MgTiIrAl (F-43m), (110) surface, 13.1 Å film / r2SCAN / avg. NN distance rNN 2.614 Å / slab thickness d between the centres of the outermost atoms 12.56 Å / minimum interatomic distance 2.493 Å
TiW₂AgAl₅ (Fmm2, no. 42), (010)-oriented surface, 20.2 Å thick / PBEsol / work function 4.48 eV
La₂Cu₂O₅ (Pbam, no. 55), (010)-oriented surface, 5.2 Å thick / PBEsol (remark: doubtful) / work function 4.27 eV
Ir₃Zn₇ (C2/m, no. 12) / PBEsol / D(E) averaged from about 0.2 eV below to about 0.2 eV above EF 0.284 states/eV per atom
HfFeB₄ (Cmmm, no. 65) / WC / D(E) averaged from about 0.4 eV below to about 0.4 eV above EF 0.340 states/eV per atom
Cd₂OSe (I-42d, no. 122), Cu-on-Cd substitution (Cu_Cd), substitution level 1/16 / r²SCAN+D3(BJ) / total spin moment per cell 1 μB / maximum site-projected spin moment 0.440 μB
LaIr₂GeSi (I4mm, no. 107), (100)-oriented surface, 4.1 Å thick / HSE06 / D(E) averaged from about 0.2 eV below to about 0.2 eV above EF 0.431 states/eV per atom
CsHSe (P-1, no. 2) / PBEsol / unit-cell edge length a 4.884 Å / unit-cell parameter b 5.533 Å / c 7.386 Å